Formula, System, Theory, Remark, Result
near-interface V_S–H complex for h-BN on single-layer MoS2, "defect depth 1.5 Å from interface 1, host monolayer MoS2", HISS, one site in one model; one charge is only metastable; includes a wider rearrangement of the stack; the same calculation in HSE06 missed its lab check, CTL (-1/-2) referenced to the VBM of single-layer MoS2 2.73 eV
an O vacancy near the interface of amorphous SiO2 on monolayer MoS2, "7.3 Å into the amorphous SiO2 from interface 2, at a site bonded to 2 Si", HSE06+D3(BJ), one site in one model; not converged with the cell's size; this method missed its lab check, "CTL (+2/0) referenced to the VBM of single-layer MoS2 0.10 eV; (+2/0) transition level below the conduction band minimum of monolayer MoS2 2.02 eV; +2/0 CTL referenced to the VBM of amorphous SiO2 2.83 eV; trap depth below the conduction band of amorphous SiO2, +2/0 transition 4.64 eV"